Computed values

MS0 predicts that rhombohedral KSbSe₂ (space group R3̄m) (remark: doubtful) has a hole eff. mass (directional harmonic avg.) of 1.192 m_0.

DFT-r2SCAN predicts that monoclinic CdZn₂Se₂S (space group Cc) has a hole eff. mass (directional harmonic avg.) of 0.303 m_0, a highest Γ-point phonon frequency of the simulation cell of 304.9 cm-1 and a mixing enthalpy with respect to Cc CdZn₂Se₃ and Cc CdZn₂S₃ of 1.077 meV atom⁻¹.

r2SCAN+rVV10+SOC predicts that triclinic Au₂AsPSe₈ (space group P1) has a hole eff. mass (directional harmonic avg.) of 1.917 m_0.

AM05 predicts that triclinic Na₂ScInI₄Br₂ (space group P1̄) has a hole eff. mass (directional harmonic avg.) of 1.313 m_0.

AM05 gives orthorhombic Cs₂Pb₂I₅Br (space group Amm2) a hole eff. mass (directional harmonic avg.) of 0.207 m_0.

mTASK predicts that Sn2PbSiO8 (space group C2/m) has a hole eff. mass (directional harmonic avg.) of 1.644 m_0.

MS-PBEl gives trigonal GaSiO₃ (space group P3̄1m) a hole eff. mass (directional harmonic avg.) of 1.096 m_0.

DFT-r2SCAN predicts that tetragonal Ca₂SrHf₂O₇ (space group I4/mmm) has a hole eff. mass (directional harmonic avg.) of 1.411 m_0.

DFT (LDA) predicts that tetragonal Ag₂ScBO₄ (space group I4̄) (remark: doubtful) has a hole eff. mass (directional harmonic avg.) of 1.925 m_0.

DFT-PBEsol gives monoclinic ordered ZnS₀.₇₅Te₀.₂₅ (space group Cm) (remark: doubtful) a hole eff. mass (directional harmonic avg.) of 0.325 m_0.

LDA (VWN) gives Ba2PbSrO4 (space group Cmmm) (remark: doubtful) a hole eff. mass (directional harmonic avg.) of 0.965 m_0.

TASK predicts that YNbO4 (space group P2/c) has a hole eff. mass (directional harmonic avg.) of 1.822 m_0.